1. cation-initiated AlGa3As4 on germanium strained by −1%: LDA (remark: positive if it keeps its carrier in the second material) offset between the conduction band minima -0.0647 eV
2. cation-first junction between GaAs and underlying Ga3InAs4 held at +0% strain: r2SCAN (remark: positive if it keeps its carrier in the second material) offset between the conduction band minima 0.162 eV